DFT results

Q: What does r2SCAN meta-GGA give for the (100) surface of TeO2 (space group Fdd2) (9.7 Å film)?
A: The surface energy is 0.68 J/m².

Task: estimate the r2SCAN meta-GGA result for In substituting for Mg (In_Mg) in MgCN₂ (space group P6₃/mmc, #194) (on 1 of 18 sublattice sites).
Answer: theoretical widest gap near the Fermi level 2.800 eV and theoretical gap between filled and empty levels 0.000 eV

Q: What does r²SCAN+SOC give for a (001)-oriented Pd₈GaGe₂ surface (space group Immm, #71) (film thickness 17.4 Å) (remark: doubtful: it includes the strain energy of another functional's geometry)?
A: The surface energy is 1.41 J/m².

Q: What does HSE06 hybrid DFT give for CaSO (space group Imm2)?
A: The volume is 18.3 Å³ per atom.

Task: estimate the HISS+SOC result for a (11-20)-oriented Mg₂STe surface (space group R3m, #160) (film thickness 6.4 Å).
Answer: theoretical smallest direct gap 3.407 eV

Q: What does HSE06 hybrid DFT give for Sn substituting for Pb (Sn_Pb) in SbPbF₇ (space group P-1, #2) (on 1 of 4 sublattice sites)?
A: The theoretical widest gap near the Fermi level is 4.465 eV and the theoretical gap between filled and empty levels is 4.465 eV.

Task: estimate the HSE06 hybrid DFT result for Ru substituting for Nb (Ru_Nb) in monoclinic AlNbO₄ (on 1 of 6 sublattice sites).
Answer: theoretical widest gap near the Fermi level 2.774 eV, theoretical gap between filled and empty levels 2.774 eV, net spin moment of the cell 3 μB and largest spin moment on one atom 1.548 μB

Task: estimate the DFT-LDA result for the (110) surface of Pd3CuGa2 (space group P4/mmm) (8.9 Å film).
Answer: density of states within about 0.2 eV of the Fermi level 0.391 states/eV per atom

Task: estimate the DFT-LDA result for a neutral Ag vacancy (site 1 of 2) in Ag2ZnAsS4 (space group I-4) (32-atom cell).
Answer: density of states within about 0.4 eV of the Fermi level 0.306 states/eV per atom

Task: estimate the DFT (PBEsol) result for a neutral Si monovacancy (V_Si) (site 1 of 3) in Pt₉NiSi₅ (space group I-4m2, #119) (30-atom supercell, referenced to the pure elements).
Answer: defect formation energy 2.69 eV

Task: estimate the r2SCAN meta-GGA result for the (110) surface of FeN4 (space group P-1) (3.6 Å film).
Answer: surface energy -0.80 J/m²

Task: estimate the HSE06 hybrid DFT result for a (100)-oriented WRu₃ surface (space group I4/mmm, #139) (film thickness 3.8 Å).
Answer: work function 4.46 eV